First-principles data

At the DFT-HSE06 level, a nanosheet of Se2Zr shows a computed energy gap of 1.20 eV. According to DFT-PBE, ClFOPb2 (Cmme, orthorhombic) has a computed energy gap of 2.62 eV. At the DFT-PBEsol level, AlInSb2 (P3m1, trigonal) (+2% uniaxial strain along [11-20]) shows a computed energy gap of 0.31 eV. At the RPBE level, GeSi3 (P3m1, trigonal) shows a computed energy gap of 0.29 eV. According to DFT-r2SCAN, Ca2CuGaSe4 (I-42m, tetragonal) has a computed energy gap of 1.14 eV. At the GW (G₀W₀@PBE) level, InN2Sc (P4/mmm, tetragonal) (+1% uniaxial strain along [110], other dimensions held) shows a computed energy gap of 0.85 eV. At the GW (G₀W₀@PBE) level, TiO2 (Fd-3m) (-2.4% uniaxial strain along [001]) shows a computed energy gap of 5.33 eV. Experimentally, TiO2 (TiO2(B)) has a band gap of 3.0 eV (n-type). According to DFT-PBEsol, Bi2InTl (P4/mmm, tetragonal) has a computed energy gap of 0.00 eV. At the DFT-PBE level, CuPt-ordered In2PAs (R3m) (remark: doubtful: so small a gap may close between the k-points) shows a computed energy gap of 0.07 eV. At the DFT-PBE level, CNTiV (P4/mmm, tetragonal) (+2% uniaxial strain along [001], other dimensions held) shows a computed energy gap of 0.00 eV. At the DFT-HSE06 level, As2B4NP (Pmm2, orthorhombic) shows a computed energy gap of 0.00 eV. According to HSEsol, a nanosheet of Bi2S3 has a computed energy gap of 1.63 eV. At the DFT-PBEsol level, InAl3P4 (Pm) shows a computed energy gap of 1.45 eV. According to PBE0@PBE, K3NbO8 (I-42m, tetragonal) (+3.6% biaxial strain in the (100) plane, other dimensions held) has a computed energy gap of 5.86 eV. At the WC level, α-CW2 (P-3m1, trigonal) shows a computed energy gap of 0.00 eV. When CW2 (hexagonal) is measured, the band gap is 0 eV (a metal, no gap). According to DFT-PBEsol, beta-BeLi2O4Si (+2.25% uniaxial strain along [010], other dimensions held) has a computed energy gap of 5.76 eV.